First-principles data

Calculations on Ir/Cu(110) (single adatom, 1.5% biaxial tensile strain) with PBEsol (remark: the same calculation in r2SCAN+rVV10 missed its lab check on metal adatoms; the adatom is metastable, as it's lower once it enters or rearranges the surface) yield an adatom adsorption energy, E_ads = E(slab+atom) − E(slab) − E(atom) of -6.315 eV.